crystal & space group & system & functional & integrated spin magnetization in the atom's Voronoi volume [electrons] \\
\hline
diamond cubic silicon & Fd-3m & vacancy-boron pair (V$_{\mathrm{Si}}$–B$_{\mathrm{Si}}$), charge 0, spin 1/2, about Cs symmetry, nucleus: Si with 4 Si at 2.35 to 2.36 Å, 3.81 Å from the atom with the most spin, mean of 2 alike & r2SCAN on HSE06 geometries & 0.036 \\